Simulation summary

[DFT-r2SCAN] Ni-Cu-Zn-Ga compound Ni2Cu4Zn5Ga2 (R-3m, rhombohedral): calculated band-gap energy = 0.00 eV
[DFT-r2SCAN] Ba3PtO4 (barium platinum oxide) (Pmm2, orthorhombic): calculated band-gap energy = 0.68 eV